C5H10ClNO in P212121 | r2SCAN+rVV10 | me*[100]: 3.8 m_e | electron m* (∥ b): 4.5 m_e | electron effective mass along [001]: 6.5 m_e
C₁₆H₁₂FeN₈ in #15 | r2SCAN+rVV10 | conduction-band effective mass at 2° from the a axis: 1.9 m_e | electron m* at 2° relative to the a–b plane normal: 26 m_e
NbON in P1 | r2SCAN | conduction-band effective mass at 18° from the a axis: 1.4 m_e | electron effective mass at 27° from [11̄1̄]: 2.0 m_e | electron effective mass at 17° from [011̄]: 2.4 m_e
Na3Y3NpTe8 in R-3m | r2SCAN+rVV10 | electron effective mass in the ab plane: 2.5 m_e
B₂Ba₂O₅ in #71 | r2SCAN | electron effective mass along [001]: 0.45 m_e | me*[100]: 0.64 m_e | electron m* (∥ b): 0.70 m_e
CaInF5 in Immm | r2SCAN | me*[100]: 0.58 m_e | electron m* (∥ b): 0.62 m_e | electron effective mass along [001]: 0.67 m_e
GaTeS3 in P21/c | r2SCAN+rVV10 | electron effective mass along [101]: 0.072 m_e | electron m* (∥ b): 6.1 m_e | electron effective mass along [101̄]: 8.4 m_e
CaS₄Y₂ in #63 | r2SCAN | me*[100]: 0.31 m_e | electron m* (∥ b): 0.85 m_e | electron effective mass along [001]: 1.8 m_e
BLi₃O₇SiSn in #11 | r2SCAN | electron m* (∥ b): 0.48 m_e | electron effective mass at 7° from [101̄]: 0.62 m_e | electron effective mass at 23° from the normal to the bc plane: 0.66 m_e
As₄La₂O₉ in #2 | r2SCAN | electron effective mass at 21° from the normal to the bc plane: 2.3 m_e | electron effective mass me* at 18° from c: 2.8 m_e | electron effective mass at 22° from [11̄1]: 5.0 m_e
BiSbS3 in C2/m | r2SCAN+rVV10 | electron m* at 16° relative to the a–b plane normal: 0.57 m_e | electron m* (∥ b): 0.91 m_e | conduction-band effective mass at 16° from the a axis: 1.7 m_e
AgF₄Li in #12 | r2SCAN | electron m* (∥ b): 0.56 m_e | electron effective mass at 20° from [101]: 1.5 m_e | electron effective mass at 14° from [101̄]: 40 m_e
C₁₃H₉AuCl₃N in #2 | r2SCAN+rVV10 | me*[100]: 0.46 m_e | electron effective mass at 18° from [11̄1̄]: 4.3 m_e | electron effective mass at 10° from [011̄]: 34 m_e
C2H18CdN2O12S2 in P-1 | r2SCAN+rVV10 | electron effective mass at 6° from [101]: 0.68 m_e | conduction-band effective mass 18° off the ac-plane normal: 0.82 m_e | electron effective mass at 17° from [101̄]: 1.1 m_e
monazite-type O₄SeSr | r2SCAN | electron m* (∥ b): 0.54 m_e | electron effective mass at 15° from the normal to the bc plane: 0.54 m_e | electron effective mass me* at 15° from c: 0.59 m_e
C10H12CdN10O12 in P-1 | r2SCAN+rVV10 | electron effective mass at 14° from [11̄0]: 8.2 m_e | electron effective mass at 12° from [111̄]: 10 m_e | electron effective mass at 17° from [111]: 23 m_e